With r2SCAN (our DFT code, on a learned potential's structure), we obtain for form II of the (112̄4) grain boundary in Ru a specific grain boundary resistance of 0.6449 fΩ m².

Calculations on atomic oxygen on the Re monolayer supported on Ir/Pd(111) at a strain of -2% with r2SCAN (our DFT code) yield a ΔE_ads(O, θ = 1/4 ML) of -3.45 eV, a differential Ead of O (θ from 1/4 to 1/2 ML) of -3.49 eV, a differential O adsorption energy from 1/2 to 1 ML of -3.19 eV and an ω⊥ of adsorbed O at θ = 1/4 ML of 538 cm^-1.

Calculations on the rhodium Σ5(310) boundary with an interstitial boron impurity at site #1 with r2SCAN (VASP, on a learned potential's structure, coarse mesh) yield a ΔE_seg per defect of -1.16 eV and a γGB of 0.636 J/m².

Calculations on Ga for Ge in plane 2 (site 4, with 1 Ti, 3 Ge and 1 Si as neighbours) at a contact of amorphous Ti0.33(Si,Ge)0.67 on Si0.5Ge0.5, sample 4 with r2SCAN (VASP, relaxed) yield a segregation energy relative to the bulk of -0.873 eV, a ΔSBH for electrons of 0.256 eV and a dopant-induced volume change of -0.947 Å3.

Calculations on the Mo Σ13(320) grain boundary with r2SCAN (our DFT code, on a learned potential's structure) yield a specific grain boundary resistance of 0.7184 fΩ m².

With PET-MAD (a learned potential, grain ang: 18, relaxed ang: 13), we obtain for a Σ17(410) boundary in copper missing both its loosely packed atom and its tightly packed atom a ΔE_seg per defect of -0.335 eV and an excess volume ΔV/A of 0.829 Å.

With r2SCAN (VASP, relaxed), we obtain for As for Si in plane 5 (site 1, with 1 Ge and 3 Si as neighbours) at a contact of amorphous Ti0.50(Si,Ge)0.50 on Si0.5Ge0.5, wide sample 2 a segregation energy relative to the bulk of -0.52 eV, a ΔSBH for electrons of -0.434 eV and a dopant-induced volume change of 2.65 Å3.

Calculations on a Σ11(113) grain boundary in Cu with C in hole 1 and C in hole 3 with r2SCAN (our DFT code, relaxing) yield a ΔE_seg per defect of -0.653 eV, a γGB of -1.62 J/m² and an excess volume ΔV/A of 1.39 Å.

Calculations on oxygen adsorbed on Rh(111) after dosing 10 L O₂ at 450 K with kinetic Monte Carlo on PET-MAD (a learned potential) yield an atomic oxygen coverage Θ of 0.64 ML.

Calculations on O on Pd(111) under +2% strain with HSE06 (our DFT code) yield a ΔE_ads(O, θ = 1/4 ML) of -1.33 eV, a differential Ead of O (θ from 1/4 to 1/2 ML) of -0.773 eV, a differential O adsorption energy from 1/2 to 1 ML of 0.785 eV and a change in surface work function upon adsorption of 1/4 ML of 0.67 eV.

With HSE06 + spin-orbit coupling, we obtain for Ga for Si in plane 4 (site 1, with 4 Si as neighbours) at a contact of amorphous Ti0.50Si0.50 on Si, sample 6 a segregation energy relative to the bulk of -0.574 eV and a ΔSBH for electrons of 0.774 eV.

Calculations on N hopping along Si⁰-Si²⁺-CH2(for O) at a Si(110)/SiO2 interface, model A (entry 70: Si-Si 2.40 Å, Si-O-Si 157°) at +4.4% strain with charge -1 with HSE (remark: the structure didn't stay intact) yield an energy after the jump minus energy before of 0.874 eV and a migration energy of 3.10 eV.

Calculations on substitutional In on Si site 10, coordinated by 4 Ti and 3 Si, on the film side of the interface between Si and amorphous Ti₀.₅₀Si₀.₅₀ (wide sample 10) with r2SCAN (our DFT code, unrelaxed) yield a segregation energy relative to the bulk of -1.49 eV and a ΔSBH for electrons of 0.00818 eV.

With PET-MAD (a learned potential, free layers: 2, layers: 4), we obtain for O₂ on a clean Au monolayer on Nb(110) under +8% strain a dissociation barrier of O₂ of 0.00 eV and an energy change on dissociative chemisorption of O₂ of -7.56 eV.

Calculations on a Σ27(115) grain boundary in Cu with S for its roomy atom, in a 3-fold cell with PET-MAD (a learned potential) yield a ΔE_seg per defect of -0.343 eV, a γGB of 0.668 J/m² and an excess volume ΔV/A of 0.529 Å.

Calculations on P hopping along Si¹⁺-Si³⁺-O at a thick Si(001)/SiO2 interface, model C (entry 16: Si-Si 2.36 Å, Si-O-Si 139°) with HSE yield a form. energy w.r.t. the atom in c-Si of 2.06 eV and an energy after the jump minus energy before of 1.81 eV.